DFT-r2SCAN run on MgZn7Se8 [F-43m], La on Zn's site, an ordered alloy, on the 4b site with 4 Se neighbours at a mean 2.47 Å finished: distance from the La atom to its nearest neighbour, Se (charge +1) = 2.82 Å, displacement of the La atom from the lattice site (charge +1) = 0.70 Å
r2SCAN+rVV10 run on clausthalite (PbSe), La incorporated on the Pb sublattice (La_Pb) finished: distance from the La atom to its nearest neighbour, Se (charge +1) = 3.01 Å, displacement of the La atom from the lattice site (charge +1) = 0.01 Å